Calculated properties

Task: estimate the PBEsol result for Cr4AlCuS8 (F-43m, cubic) (under 4 GPa pressure).
Answer: net magnetic moment μ 0.85 μB per atom

Q: What does PW91 give for tetragonal perovskite RuSrO3 (I4/mcm, tetragonal) (biaxially strained by -1.6% in the (001) plane)?
A: The net magnetic moment μ is 0.35 μB per atom.
As measured, unstrained RuSrO3 (orthorhombic) has a saturation moment per atom of 0.28 μB (low temperature).